First-principles data

When tetragonal Hf₁₅Mg₁₆N₃₂Pb (P4̄m2) is calculated with r2SCAN, the bulk modulus is 200 GPa.
We ran r2SCAN on the triclinic C₁₁Sc₉Ta₂Ti₂ (1̄ 2 2) surface (P1̄) and found that its E_vac − E_F is 3.92 eV.
We ran HSE06 on triclinic Ag₇Ga₇MnO₈S₈Zn (P1) and found that its calculated direct gap E_g^dir is 1.78 eV.
When trigonal ScTe₄Zn₂ (P3̄m1) is calculated with r2SCAN+rVV10, the modulus of elasticity in shear is 8.1 GPa and the elastic modulus is 22.8 GPa.
We ran HSE06 on monoclinic Cu₁₂Ge₅Se₂₄Zn₆Zr (C2) and found that its enthalpy of formation is -0.54 eV per atom.
When the orthorhombic KNOSi (1 0 0) surface (P2₁2₁2₁) is calculated with r2SCAN, the ionization potential (IP) is 2.76 eV.
When La2S3 (Pnma) is calculated with r2SCAN, the modulus of elasticity in shear is 35 GPa and the elastic modulus is 90 GPa.
We ran r2SCAN on the NiAs-type BiNi (213̄0) surface (P6₃/mmc) (non-spin-polarized) and found that its surface energy σ is 0.71 J/m^2.